First-principles data

harmonic transition-state theory on r2SCAN+rVV10//rev-vdW-DF2 gives the surface reaction HCOOH_ads → HCOO_ads + H_ads on Rh(211) with 2.8 × 10¹⁴ cm⁻² of preadsorbed CH2CHCH2 (1.07 nm² of surface per periodic cell) (remark: the same calculation in rev-vdW-DF2 missed its lab check on clean surfaces' barriers; any barrier to entering the layer is left out; the slab's lower magnetic state isn't used) a log10(sr) at 300 °C, with sr the reactive sticking coefficient without blocking by the layer of 0.0.